Simulation summary

When an isolated slab with 5 metal-atom layers built from bulk Fm-3m ZrO₂ in the (111) orientation (biaxially strained by +3%, unterminated, symmetry kept) is calculated with PBEsol on r²SCAN+rVV10 geometries (remark: not checked against measurements), the bulk energy change from the unstrained monoclinic (P21/c) phase to the parent crystal at the slab's strain is 204.1 meV per cation.
We ran one-shot HSE06 on r²SCAN+rVV10 orbitals and geometries on a substrate-free Hf₀.₅Zr₀.₅O₂ film with a thickness of 8 cation layers, cut parallel to the (011) plane of the polar Pca21 crystal (unpassivated surfaces, -1.5% equibiaxial strain, polar direction c, Hf and Zr ordered in alternate layers) (remark: not checked against measurements) and found that its bulk energy change from the unstrained monoclinic (P21/c) phase to the parent crystal at the slab's strain is 83.9 meV per cation.